clean (100) facet of the cubic polymorph of TaN (distorted structure), O atom (bonded to H and C, and to Ta of the surface) of intact adsorbed EtOH, surface coverage 0.65 nm⁻²
functional: RPBE ΔSCF on r²SCAN+rVV10 geometries
remark: not checked against measurements; the thin slab distorts; the surface is metastable, as it has a lower form; the slab is probably too thin, so it may be 0.4 eV off
core-level O 1s binding-energy shift (relative to O bonded to H and C in gaseous EtOH, after adding the adsorbate-free surface's work function): -1.08 eV

amorphous In-Ga-Zn oxide (In:Ga:Zn = 1:1:2), O atom (bonded to 2 Ga and 1 Zn; 3.45 Å from the defect) at interstitial H (charge -1; as H on metal; nearest metals Ga at 1.6 Å, Ga at 2.4 Å, In at 2.4 Å, Zn at 2.5 Å and Zn at 3.2 Å)
functional: r2SCAN
remark: such values missed their lab check; a learned potential made the glass; usually not the lowest form at this charge
quadrupole coupling C_Q of ¹⁷O: 5.81 MHz
field-gradient asymmetry η: 0.40

TaB₂ in P6/mmm, Cu diffusing by the vacancy mechanism, on the Ta sublattice, in a pair with one Ta vacancy
functional: r2SCAN
remark: not checked against measurements; the ideal crystal is unstable in this method; activation energies built on it missed their lab check
migration barrier (within the (001) plane): 5.34 eV
upper bound on the migration barrier (in all three dimensions): 8.06 eV
top of the highest hop in which the guest moves (above the lowest guest-vacancy pair): 5.34 eV

reaction Ni(iPr-amd)2(g) + 2 SiH3N(CH3)2(g) → NiSi2(s) + 2 CH3CH(CH3)NC(CH3)NC(CH3)CH3(g) + 2 CH3NCH2(g) + 5 H2(g), iPr-amd: N,N'-diisopropylacetamidinate
functional: rev-vdW-DF2
remark: this method missed its lab check, putting depositions too far uphill
electronic reaction energy: 2.33 eV
reaction free energy with each gas at 1 bar (200 °C): -2.43 eV
reaction free energy with each gas at 1 bar (300 °C): -3.25 eV
reaction free energy with each gas at 1 bar (400 °C): -4.08 eV

Al₃Li in Pm3̄m, Al on the Li site (Al_Li)
functional: LAK + defect scattering theory
remark: not checked against measurements
residual resistivity in the dilute limit: 1.82 μΩ cm per at.%

NiAl(110) slab with one B atom substituted at the Ni site 2.1 Å below its Al/Ni-terminated surface, structural relaxation displaces boron from the site
functional: RPBE on rescaled rev-vdW-DF2 geometries
remark: the same calculation in rev-vdW-DF2 missed its lab check on pure metals
substitution energy (B taken from gaseous BH3 minus 3/2 H2, Ni returned to ferromagnetic solid Ni): 1.57 eV
segregation energy (from the like site 4.2 Å deep, negative if this site is favored): -0.38 eV

F on O's site in amorphous Ga2O3, at an O site originally bonded to Ga at 1.82 Å, Ga at 1.84 Å, Ga at 1.89 Å
functional: HISS
remark: a learned potential made the glass; not checked against measurements; one site in one model
reaction energy of filling the O vacancy (negative if favourable) (from ½F2, charge 0 when empty and +1 when filled, Fermi level at the conduction band minimum): -3.50 eV
reaction energy of filling the O vacancy (negative if favourable) (from ½F2, charge +2 when empty and +1 when filled, Fermi level at the conduction band minimum): -5.40 eV

5-atom Cu cluster on α-cristobalite SiO₂(101) with 4.9 F per 100 Å², no reaction with the surface
functional: PBEsol
remark: the same calculation in r2SCAN+rVV10 missed its lab check; the program warned about an electronic state
energy of the heaped or upright form less the flat-lying form: -0.22 eV

SiO₂ with incorporated nitrogen on Si(001), Si dangling bond (backed by three Si, a centre of the Pb family) near the interface, 1.0 Å into the Si from interface 1, total charge 0, reaction: Si• + H2 → Si-H + H
functional: HSE06
remark: one path at one site in one model; the released atom ends up bonded, not free; this method missed its lab check
forward barrier: 0.30 eV
reverse barrier: 0.28 eV
reaction energy (final less initial state): 0.02 eV

amorphous SiO2 with one OH group to six Si (modelled as Si36O75H6), one H2 molecule, at one cell's bottleneck, in a ring of 9 Si and 9 O atoms, centred 1.98 Å from the nearest atom of the undisturbed glass, closest contact H to H 2.04 Å
functional: r²SCAN on r²SCAN+rVV10 geometries
remark: not checked against measurements; the glass is a bond-switching model
barrier to permeation (highest point of the easiest path through the glass, relative to the free gas): 0.55 eV
barrier to diffusion (highest point of the easiest path through the glass, relative to the lowest site): 0.58 eV

Al(NMe2)3 adsorbed on hydroxylated monoclinic ZrO2(-111), with 4.5 bridging OH per nm², coverage 0.75 per nm², intact
functional: r²SCAN+rVV10
remark: a bond of the surface opens
deformation energy of the surface: 1.19 eV
deformation energy of the adsorbate: 2.97 eV
interaction energy of the deformed adsorbate and surface: -7.58 eV
nonlocal dispersion term of the adsorption energy: -0.81 eV

an isolated pair of neutral In and Sn atoms, lowest electronic state found, head-on collision, by centre-of-mass energy
functional: scalar-relativistic MP2
remark: not checked against measurements
distance of closest approach (at 1 eV): 2.099 Å
distance of closest approach (at 3 eV): 1.969 Å
distance of closest approach (at 10 eV): 1.750 Å
distance of closest approach (at 30 eV): 1.507 Å
distance of closest approach (at 100 eV): 1.234 Å